Calculated properties

PET-OMAD-S+D3(BJ) (machine-learned potential) gives BaGaAlS4 (P4/nbm) a formation energy of -1.45 eV/atom. r2SCAN gives the AsMgPSn(0 1 0) surface (No. 9) (film 12.7 angstroms in thickness) an electron affinity of 4.29 eV. PBEsol gives Li replacing Ga (LiGa) in Al2Ca2Ga (No. 12) (sublattice concentration 1/6) a density of states within about 0.4 eV of the Fermi level of 0.535 states/eV per atom. PBEsol predicts that Au replacing Cd (AuCd) (next to 1 S and 3 Te) in ordered Cd0.375Zn0.625S0.25Te0.75 (No. 8) (sublattice concentration 1/6) has a substitution energy of 1.22 eV. r2SCAN+D3(BJ)-ATM gives the La2O5Te2Zr2(1 0 1) surface (No. 139) (film 12.2 angstroms in thickness) a surface energy of 0.87 J/m2. MACE-MPA-0 (machine-learned potential) predicts that Ge substituting for Fe in L12 Ni3Fe (Pm-3m) (1 in 8) has a substitution energy of -0.52 eV. PET-MAD-S 1.6 (machine-learned potential) gives the AlNb5W4(1 0 1) surface (No. 123) (film 12.7 angstroms in thickness) a surface energy of 2.98 J/m2. PBEsol predicts that the Cu3Pd8(0 0 1) surface (No. 12) (film 9.4 angstroms in thickness) has a work function of 4.66 eV. r2SCAN predicts that Ag4Te4Ti (No. 121) has an onset of strong absorption (10 per μm) of 1.605 eV, a reflectance at 589 nm of 39.17 %, a refractive index at 589 nm of 3.446, an extinction coefficient at 589 nm of 1.701, a refractive index at 193 nm of 1.814 and an extinction coefficient at 193 nm of 1.959. PBEsol predicts that neutral As on the Ga site (AsGa) (site 4 of 4) in ordered In0.2Ga0.8As0.2Sb0.8 (No. 8) (30 atoms per supercell) (remark: doubtful) has a computed widest gap near the Fermi level of 0.222 eV and a computed gap between filled and empty levels of 0.222 eV. PBEsol gives Cu4In3AlO8 (P-3m1) a computed widest gap near the Fermi level of 0.489 eV and a computed gap between filled and empty levels of 0.489 eV. HSE06 gives As3Ra (No. 12) a density of states within about 0.4 eV of the Fermi level of 0.040 states/eV per atom. PET-MAD-S 1.6 (machine-learned potential) predicts that Pt replacing Si (PtSi) in fluorite-type nickel disilicide (sublattice concentration 1/32) has a substitution energy of -1.57 eV. mTASK gives the neutral Nb vacancy (VNb) in Nb2PtS4Se2 (No. 12) (27 atoms per supercell) a density of states within about 0.4 eV of the Fermi level of 0.181 states/eV per atom. r2SCAN predicts that the Nb2Te3(0 1 0) surface (No. 11) (film 3.6 angstroms in thickness) has an ionization energy of 4.68 eV. PBEsol+DMFT gives In replacing Mg (InMg) in As2LaMgNi2 (No. 12) (sublattice concentration 1/4) a largest lasting moment of a d shell in the paramagnet of 0.070 μB and a largest instantaneous moment of a d shell of 0.942 μB.